SCAN run on BeSrCaFeO6 in F-43m finished: DOS near EF (about ±0.2 eV) = 0.300 states/eV per atom, spin polarisation of the electronic states near the Fermi level = -99.99 %, maximum local spin moment = 2.280 Bohr magnetons
r²SCAN run on HfRhCoGa in F-43m finished: net magnetic moment μ = 0.25 μB per atom
LDA run on FeRh7 in I4/mmm finished: DOS near EF (about ±0.2 eV) = 1.326 states/eV per atom, spin polarisation of the electronic states near the Fermi level = 13.42 %, maximum local spin moment = 2.672 Bohr magnetons
r²SCAN run on LuPd3Au in P1, ordered P1 structure with 44% unlike-atom pairs finished: DOS near EF (about ±0.4 eV) = 0.483 states/eV per atom, energy per atom referenced to the Cm atomic arrangement = 5.925 meV/atom
HSE12s run on VTaGe in I4/mmm finished: calculated energy gap = 0.00 eV
r²SCAN run on Rh3Co4Ni in Pm, +6.75% shear strain between [100] and [010] finished: DOS near EF (about ±0.2 eV) = 0.910 states/eV per atom, spin polarisation of the electronic states near the Fermi level = -47.36 %, maximum local spin moment = 2.099 Bohr magnetons
r²SCAN run on Pd6Se in R-3m, -2% [1-100] uniaxial strain finished: average lateral strain = 1.009 %
HISS+SOC run on Ti6TeS in Pm finished: DOS near EF (about ±0.4 eV) = 0.456 states/eV per atom
MS-B86bl run on MoZrSe3Te in Pm (remark: doubtful: it includes the strain energy of another functional's geometry) finished: enthalpy of formation = -0.66 eV per atom
PBEsol run on AgZn5Ga4 in R-3m finished: calculated energy gap = 0.00 eV
M06-SX run on SrCaSc4O8 in Amm2, using the SrCaY4O8 cell parameters finished: calculated Eg (direct) = 5.209 eV
r2SCAN+D3(BJ) run on WMoAs2Br2 in P3m1, (0001)-plane biaxial strain: +2% (remark: doubtful) finished: harmonic mean of the directional hole effective masses = 3.978 m0